According to GFN1-xTB (tight binding), Ge4Si3Sn (#8) (Cm order with 38% unlike pairs) has a relative energy vs. the Cm ordering with 33% heteroatomic pairs of -3.491 meV atom⁻¹.
According to PBE+D3, S5Se3Sn4 (#8) (Cm order with 50% unlike pairs) (remark: doubtful: it includes the strain energy of another functional's geometry) has a relative energy vs. the Cm ordering with 33% heteroatomic pairs of -5.307 meV atom⁻¹.
At the PET-MAD-S 1.6 (machine-learned potential) level, AlGa3N4 (#8) (Cm order with 42% unlike pairs) shows a relative energy vs. the Cm ordering with 33% heteroatomic pairs of -1.128 meV atom⁻¹.